Task: estimate the DFT (PBEsol) result for Ag2CdSiS2Se2 (C2) (uniaxial [010] strain of +1.6%, laterally clamped).
Answer: mean electron effective mass 0.12 electron masses

Task: estimate the GAM result for CsNa2OCl (P4/mbm).
Answer: mean electron effective mass 0.38 electron masses

Task: estimate the MS2 result for calcium thiogallate (I422).
Answer: mean electron effective mass 0.42 electron masses

Q: What does HSE12s give for LiCuHgSiS4 (I-4)?
A: The mean electron effective mass is 0.25 electron masses.

Task: estimate the DFT (LDA) result for ordered Sc0.5Ga0.25Al0.25N (I-4).
Answer: mean electron effective mass 1.81 electron masses

Q: What does r2SCAN+D3(BJ) give for C5H5ClIN (P21/m) (remark: doubtful)?
A: The mean electron effective mass is 2.72 electron masses.

Q: What does DFT (r2SCAN) give for AgCuAl2S4 (I-42m) (+1.5% biaxial strain in the (001) plane, other dimensions held)?
A: The mean electron effective mass is 0.24 electron masses.

Q: What does r2SCAN+D3(BJ)-ATM give for LiH4PCO3 (P21/c) (+2.4% uniaxial strain along [010])?
A: The mean electron effective mass is 0.61 electron masses.

Task: estimate the HISS result for K5AgO2Te (P4/mmm).
Answer: mean electron effective mass 1.09 electron masses

Task: estimate the PBEsol+D3(BJ) result for CsICl6 (R-3) (-3% equibiaxial strain in (0001)).
Answer: mean electron effective mass 1.08 electron masses

Q: What does DFT (r2SCAN) give for BeZn5Se2Te4 (P3m1)?
A: The mean electron effective mass is 0.16 electron masses.

Q: What does hybrid DFT (HSE06) give for LiCu2InTiSe4 (P-42m)?
A: The mean electron effective mass is 1.04 electron masses.